Simulation summary

| Compound | Space group | Case | Theory | Remark | Result | measured |
|---|---|---|---|---|---|---|
| Fe5Al3 | Cmmm | - | BEEF-vdW | doubtful | power reflection coefficient at 589 nm 58.59 %; index of refraction at 589 nm 2.790; optical constant k at λ = 589 nm 3.548; index of refraction at 193 nm 1.910; optical constant k at λ = 193 nm 1.877 | - |
| pyrite-type PdS₂ | Pa-3 | at p = 4 GPa | rMS-RPBEl | - | power reflection coefficient at 589 nm 20.50 %; index of refraction at 589 nm 2.469; optical constant k at λ = 589 nm 0.624; index of refraction at 193 nm 1.988; optical constant k at λ = 193 nm 1.142 | - |
| Pd2In3 | P-3m1 | +2.4% biaxial strain in the (0001) plane, other dimensions held | GGA-PBEsol | - | power reflection coefficient at 589 nm 60.94 %; index of refraction at 589 nm 2.809; optical constant k at λ = 589 nm 3.776; index of refraction at 193 nm 1.103; optical constant k at λ = 193 nm 1.953 | - |
| SrMgZnSb₂ | Cmc2₁ | - | GGA-PBEsol | - | power reflection coefficient at 589 nm 53.67 %; index of refraction at 589 nm 5.617; optical constant k at λ = 589 nm 2.171; index of refraction at 193 nm 0.642; optical constant k at λ = 193 nm 2.026 | - |
| Nb₂MoWSe₈ | Pm | - | r2SCAN+D3(BJ) | - | power reflection coefficient at 589 nm 35.63 %; index of refraction at 589 nm 3.842; index of refraction at 193 nm 1.782; optical constant k at λ = 193 nm 2.256 | - |
| Hf₆CoGa₂ | P-62m | at p = 12 GPa | r²SCAN | - | power reflection coefficient at 589 nm 48.30 %; index of refraction at 589 nm 3.227; optical constant k at λ = 589 nm 2.664; index of refraction at 193 nm 1.734; optical constant k at λ = 193 nm 2.277 | - |
| Sr₂TiPtO₆ | Fm-3m | - | r²SCAN | doubtful: two programs disagree under PBEsol | power reflection coefficient at 589 nm 22.47 % | - |
| Ni2In | Cmcm | +1.5% uniaxial strain along [100] | GGA-PBEsol | - | power reflection coefficient at 589 nm 54.44 %; index of refraction at 589 nm 1.896; optical constant k at λ = 589 nm 2.874; index of refraction at 193 nm 1.258; optical constant k at λ = 193 nm 2.263 | - |
| c-BN | - | shear strain of +1.2% between the [110] and [001] directions | HSE06+BSE | - | power reflection coefficient at 589 nm 14.77 %; index of refraction at 589 nm 2.248; index of refraction at 193 nm 2.584; optical constant k at λ = 193 nm 0.000 | unstrained BN (cubic, F-43m): refractive index 2.12 |
| TaP | Cmcm | +2% biaxial strain in the (001) plane, other dimensions held | GGA-PBEsol | - | power reflection coefficient at 589 nm 53.48 %; index of refraction at 589 nm 3.509; optical constant k at λ = 589 nm 3.137; index of refraction at 193 nm 2.243; optical constant k at λ = 193 nm 2.544 | - |
| Hf₂V₆SiGe₃ | C2 | - | r2SCAN+rVV10 | - | power reflection coefficient at 589 nm 54.86 %; index of refraction at 589 nm 3.308; index of refraction at 193 nm 1.966; optical constant k at λ = 193 nm 2.287 | - |
| akimotoite (MgSiO₃) | - | +3% (11-20) biaxial strain, out-of-plane dimension fixed | HSE06+BSE | - | power reflection coefficient at 589 nm 8.317 %; index of refraction at 589 nm 1.811; index of refraction at 193 nm 2.237; optical constant k at λ = 193 nm 0.000 | unstrained MgSiO3 (clinoenstatite): refractive index 1.66 (at 589 nm, single value) |